DFT results

1. Ca2FeSbO6 (I4/m, no. 87): r2SCAN+U average Ca Bader charge 1.63 e, average Fe Bader charge 1.98 e, average Sb Bader charge 3.07 e, average O Bader charge -1.38 e
2. K2ZrWN4 (I-4, no. 82): r2SCAN with spin–orbit coupling VB spin splitting 0.00 meV, conduction-band spin splitting Δc 0.00 meV
3. YRh5Sb2 (Immm, no. 71): r2SCAN interband contribution to ε2 at 0.5 eV 71, interband contribution to ε2 at 0.75 eV 37, interband contribution to ε2 at 1 eV 33, interband contribution to ε2 at 1.25 eV 35, interband contribution to ε2 at 1.5 eV 35, interband contribution to ε2 at 2 eV 27
4. Rb2CdNpO6 (Fm-3m): r2SCAN per-atom electron population of the occupied Rb(4p) states 5.9, centroid of the occupied Rb 4p PDOS (EF = 0) -8.72 eV, per-atom electron population of the occupied Cd(4d) states 9.9, centroid of the occupied Cd 4d PDOS (EF = 0) -6.66 eV, per-atom electron population of the occupied Np(6d) states 1.8, centroid of the occupied Np 6d PDOS (EF = 0) -3.15 eV
5. AuIn (Cmcm): r2SCAN bulk elastic modulus 83 GPa
6. SrNi6Ga12 (R-3m, no. 166): r2SCAN distance between the nearest nickel and gallium atoms 2.37 Å, distance between the nearest strontium and gallium atoms 3.22 Å
7. skutterudite Co2Sn3Se3: r2SCAN elastic constant C11 168 GPa, elastic constant C12 45.2 GPa, elastic constant C13 56.3 GPa, elastic constant C33 165 GPa, elastic constant C44 68.6 GPa, elastic constant C14 12.1 GPa
8. Mg6Ag5Zn (P2/m, no. 10): r2SCAN abs. cross section per particle volume (small sphere in water, 400–700 nm) 8.8 μm²/μm³, abs. cross section per particle volume (small sphere in water, 700–1350 nm) 3.2 μm²/μm³